Simulation summary

ωB97X-D3(BJ) predicts that the gas-phase reaction CoCp(CO) + B(OH)(OSiH3)2 → CoH(OB(OSiH3)2)Cp(CO) (second reactant: a molecular model of boron's hydroxyl; surface modeled: silica) has a Co partial charge in the first reactant (Hirshfeld scheme) of 0.15 e, a H–O bond length (reacting bond, second reactant) of 0.96 angstrom and a Mayer bond order (MBO) of the reactive H–O bond in the second reactant of 0.91.
ωB97X-D3(BJ) predicts that the gas-phase oxidative addition CoCp(CO) + HI → CoHCpI(CO) has a Co partial charge in the first reactant (Hirshfeld scheme) of 0.15 e, an I–H bond length (reacting bond, second reactant) of 1.61 angstrom, a Mayer bond order (MBO) of the reactive I–H bond in the second reactant of 0.99 and an I Hirshfeld charge (reactant 2) of -0.06 e.
ωB97X-D3(BJ) predicts that the gas-phase reaction CoCp(CO) + cyclo[NHSiH2NHSiH2] → CoH(cyclo[NSiH2NHSiH2])Cp(CO) (second reactant: a molecular model of a silazane ring of two Si; surface modeled: silicon nitride) has a Co partial charge in the first reactant (Hirshfeld scheme) of 0.15 e.
ωB97X-D3(BJ) predicts that the formation of CoH₂Cl₂ from CoCl₂ and H₂ by gas-phase oxidative addition has a Co partial charge in the first reactant (Hirshfeld scheme) of 0.44 e, a H–H distance of the second reactant's reacting bond of 0.76 angstrom and a Mayer bond index of the reacting H–H bond of the second reactant of 1.00.